At the HSE06 (relaxed in HSE06) level, oxygen vacancy (V_O) in low-density amorphous InGaZnO4 (ρ = 5.24 g/cm³) (168-atom cell, configuration 4) (remark: a learned potential made the glass; not checked against measurements) shows a long-range migration barrier from the lowest-energy site, charge state +2 of 1.76 eV.